Q: What does PBEsol (partly with r2SCAN force constants) + T-matrix and Boltzmann transport give for Bi replacing Ga in β-Ga2O3 (C2/m) (neutral defects on octahedrally coordinated Ga sites at 1×10²⁰ cm⁻³, orientation-averaged) (remark: the same calculation in r2SCAN missed its lab check; probably a little high, from the phonon mesh)?
A: The reduction of the lattice thermal conductivity at 300 K is 35 % and the added thermal resistivity at 300 K is 32 m K/kW.

Task: estimate the r2SCAN + T-matrix and Boltzmann transport result for Mn on C's site in 4H-SiC (P63mc) (4H polytype, quasi-cubic (k) C site, charge +1, 2 unpaired electrons, Mn relaxed off the site, like an interstitial beside a vacancy, no free-carrier scattering, 1e20 defects/cm³, averaged over directions) (remark: this method missed its lab check on dopants that give free carriers; the defect's scattering is probably a little low; leaves out scattering by the defect's spin or reorientation).
Answer: reduction of the lattice thermal conductivity at 300 K 62 % and added thermal resistivity at 300 K 3.8 m K/kW

Q: What does HSE06 (partly with r2SCAN force constants) + T-matrix and Boltzmann transport give for C on In's site in wurtzite InN (P63mc) (charge +1, C relaxed off the site, no free-carrier scattering, 1e20 defects/cm³, averaged over directions) (remark: the same calculation in r2SCAN missed its lab check on dopants that give free carriers; the defect's scattering is probably a little low; from a small supercell, whose images affect the defect strongly; rough, as an atom is too loosely held to be harmonic)?
A: The reduction of the lattice thermal conductivity at 300 K is 84 % and the added thermal resistivity at 300 K is 40 m K/kW.